Computed values

## a-InGaZnO (In:Ga:Zn = 1:3:6), O atom (bonded to 1 Ga and 3 Zn; 3.59 Å from the defect) at interstitial H (charge -1; as a hydroxyl; nearest metals Zn at 2.6 Å, Zn at 2.6 Å, Zn at 2.6 Å, Ga at 2.7 Å and Zn at 2.7 Å)
DFT-r2SCAN results
remark: such values missed their lab check; a learned potential made the glass; metals trap two of the electrons, and in HSE06 such forms are almost never as stable as charge +1; includes a lasting rearrangement of the glass
¹⁷O C_Q: -1.94 MHz
asymmetry parameter of the nuclear quadrupole interaction: 0.44

## hydroxylated (101) surface of α-cristobalite SiO2, 4.9 OH nm⁻², all single silanols, reaction O-H* + SbCl3 → O-SbCl2* + HCl (first ligand exchange), in-plane supercell area 1.63 nm²
transition-state theory on ωB97M-V//r2SCAN+rVV10 results
remark: r2SCAN+rVV10 missed its lab check on barriers; the products lie above the transition state
log₁₀ of the first-order rate constant for reaction from the adsorbed state, in s⁻¹, at 300 °C: 6.2
log₁₀ of the first-order rate constant for reaction from the adsorbed state, in s⁻¹, at 400 °C: 7.0

## oxidation of the Si–Si bond in the silicon cluster model Si(OH)3–Si(SiH3)3 by aqueous peracetic acid, 1 M etchant, +3 explicit H2O, multi-step oxidation
r2SCAN-D4/SMD//B3LYP-D4 results
remark: this method missed its lab check
G(reactant complex) − G(separated reactants) at 25 °C: 11.3 kJ mol⁻¹
G_rel of the Si–O bond-forming, H-transfer transition state TS1 (25 °C, zero at separated reactants): 57.6 kJ mol⁻¹
G_rel of the 1st intermediate (adduct, T = 25 °C, referenced to separated reactants): 43.1 kJ mol⁻¹
G(INT2, adduct) − G(separated reactants) at 25 °C: 37.7 kJ mol⁻¹
third-transition-state Gibbs energy measured from the separated reactants, for formation of the Si-O bond, breaking of the Si-Si and O-O bonds and transfer of H, 25 °C: 27.6 kJ mol⁻¹
ΔGPC relative to isolated reactants (T = 25 °C): -490.1 kJ mol⁻¹

## BN in the cubic F-43m structure with 3.12% of the B atoms replaced by Cd (2.7×10²¹ cm⁻³), periodic charge-neutral doping, pristine r2SCAN lattice constants, SOC not included
HSE06 on r2SCAN geometries results
remark: not checked against measurements; the valence band edge is ill-defined
computed mean energy of the lowest minority-spin impurity band in the gap above the valence band edge: 0.51 eV
computed onset of the lowest minority-spin impurity band in the gap relative to E_VBM: 0.28 eV
computed upper edge of the lowest minority-spin in-gap impurity band above the VBM: 1.10 eV
occupancy of the lowest minority-spin impurity band in the band gap: 96 %
localisation on the Cd atom of the lowest minority-spin in-gap impurity band: 24 %
fraction of the lowest minority-spin in-gap impurity band localized on the neighbors of Cd: 47 %

## gaseous AlMe(PH3), name: methyl(phosphine)aluminium
binary-encounter-Bethe (BEB) theory on G0W0 levels//ωB97X-D3(BJ) results
remark: this method missed its lab check
peak value of the total electron ionisation cross-section Q_ion: 13.0 Å²

## ordered Hf0.5Zr0.5O2 [Pc], hafnium-site manganese (MnHf), polar orthorhombic phase, Hf and Zr in alternate (001) planes, charge -2, spin 5/2, about C1 symmetry, nucleus: O with 2 Zr at 1.97 to 2.07 Å and 1 Mn at 2.21 Å, 2.21 Å from the atom with the most spin, mean of 2 alike
DFT-HSE06 results
smallest-magnitude principal value of the ¹⁷O hyperfine tensor: -5.66 MHz
principal component of A(¹⁷O) with the second-largest magnitude: -5.86 MHz
oxygen-17 hyperfine interaction tensor eigenvalue farthest from zero: -9.03 MHz
core-polarisation term of the isotropic ¹⁷O HFCC: 0.52 MHz

## adsorbed AlH(CH3)2Cl on Al-terminated Ni2Al3(10-11)
RPBE//rev-vdW-DF2 results
remark: the same calculation in rev-vdW-DF2 missed its lab check
formation energy relative to Al(s), CH4(g), HCl(g) and H2(g): -1.06 eV

## a-InGaZnO (In:Ga:Zn = 10:1:1), In atom (bonded to 6 O; 3.37 Å from the defect) at two interstitial H from a split H2 (charge 0; as one H on metal and a hydroxyl; the metals nearest to either H are In at 1.9 Å, In at 2.0 Å, In at 2.5 Å, In at 2.6 Å and In at 2.7 Å)
DFT-r2SCAN results
remark: such values missed their lab check, which had only other elements; a learned potential made the glass
¹¹⁵In quadrupolar coupling constant C_Q: -87 MHz
asymmetry parameter of the nuclear quadrupole interaction: 0.88

## InGaZnO4 (amorphous, quench rate = 3 K/ps), O atom (bonded to 2 In and 1 Ga; 3.28 Å from the defect) at interstitial H (charge -1; as a hydroxyl; nearest metals Ga at 2.3 Å, Zn at 2.4 Å, Zn at 2.5 Å, Zn at 2.6 Å and In at 2.6 Å)
HSE06 on r2SCAN geometries results
remark: such values missed their lab check; a learned potential made the glass; it may ionize in a larger cell; metals trap two of the electrons, and in HSE06 such forms are almost never as stable as charge +1
¹⁷O C_Q: 3.08 MHz

## isolated-molecule (gas-phase) reaction Zr(N(CH3)2)4 + HCOOH → Zr(N(CH3)2)3(HCOO) + HN(CH3)2
ωB97X-D3(BJ) results
newly formed Zr–O bond distance in product 1: 2.28 Å
Mayer's bond order for the new zirconium-oxygen bond in the first-listed product: 0.85
Hirshfeld charge of Zr in the first product: 0.67 e
H–N internuclear separation for the new bond in the second-listed product: 1.01 Å
Mayer bond index for the H-N bond formed in the second product: 0.98

## AsGa, complex formed by arsenic-site tellurium and a vacant gallium site (TeAs–VGa), charge 0, spin 1, about C3v symmetry, nucleus: Ga with 4 As at 2.45 to 2.46 Å, 4.85 Å from the atom with the most spin, mean of 3 alike
PBEsol on HSE06 geometries results
remark: the ground state is unsure; probably depends on the cell's size
site spin magnetisation (Voronoi-cell integration): 0.001 electrons

## diamond (C), complex formed by an aluminum substitutional and a magnesium substitutional (AlC–MgC), lowest-energy configuration for each charge state
DFT-HSE06 results
ε(0/-1) − E_VBM at ΔV/V = -1.5% (hydrostatic): 1.515 eV
ε(0/-1) − E_VBM at ΔV/V = +1.5% (hydrostatic): 1.491 eV
thermodynamic transition level 0/-1 above the valence band edge for -2% biaxial strain on (001), in the most stable defect orientation: 1.489 eV
thermodynamic transition level 0/-1 above the valence band edge for +2% biaxial strain on (001), in the most stable defect orientation: 1.296 eV
defect level E(0/-1) − Ev in the most stable orientation, uniaxially stressed along [110] to -1% strain: 1.443 eV
defect level E(0/-1) − Ev in the most stable orientation, uniaxially stressed along [110] to +1% strain: 1.458 eV

## bare (100) face of TiN, surface Ti atom (bonded to H and 5 N; level with the adsorbate-free surface's top heavy atom) beside the adsorbed product of the step H2O → OH* + H* (H2O dissociates at a bond to H), areal coverage of 0.86 per square nanometer
RPBE ΔSCF on r2SCAN+rVV10 geometries results
remark: its lab check passed, but had no case like this; its calibration, in a metal, may not carry over; the product may have lower forms
Ti 2p3/2 BE (vs. EF, one-point calibration to experiment): 454.91 eV

## β-Si3N4(0001) surface with 6.0 NH2 groups and 6.0 NH groups per nm², etch step (*N)2(*NH)Si(CH3) + HCl(g) → (*N)2(*NH)SiCl + CH4(g) (HCl replacing CH3), A_cell = 1.50 nm²
HSE06-D3(BJ)//r2SCAN+rVV10 with a ωB97M-V cluster correction results
remark: r2SCAN+rVV10 missed its lab check on barriers; a higher saddle may lie on the way; the saddle may be that of another motion
energy of the transition state with respect to the infinitely separated reactants: 1.10 eV
activation energy of the reverse reaction starting from the adsorbed products: 2.51 eV

## single O2 molecule on a suspended h-BN monolayer with a two-ring decavacancy whose 8 edge atoms are each saturated by a single H, after relaxation the defect differs on its two sides, one called upper
HSE06-D3(BJ) on r2SCAN+rVV10 geometries results
remark: r2SCAN+rVV10 missed its lab check on the few such cases measured; bonds of the sheet break open; the molecule pulls one of the sheet's atoms from its place; one such state, which may not be the lowest
energy of the chemisorbed state relative to the free gas molecule: -2.04 eV

## Ti5Si3 [P63/mcm], Cr migration by the vacancy mechanism, on Ti's site, paired with a vacancy of Ti
RPBE on r2SCAN geometries results
μ(Cr) at the transition state: 2.76 Bohr magnetons